Computed values

Formula & Symmetry & System & Method & Remark & Result \\
\hline
(100)-oriented NiPt2Fe surface & I-4m2 & 7.4 Å film & HSE06 hybrid DFT & - & density of states N(E) averaged over approximately EF ± 0.2 eV 0.360 states/eV per atom; electron spin polarization in an energy window around EF -25.59 %; maximum atom-resolved spin moment 3.659 Bohr magnetons \\
AlYMg & - & film, in (10-10) orientation,, about 9 Å thick, with La for the outermost Y & HSE06 hybrid DFT & doubtful & density of states N(E) averaged over approximately EF ± 0.2 eV 0.611 states/eV per atom \\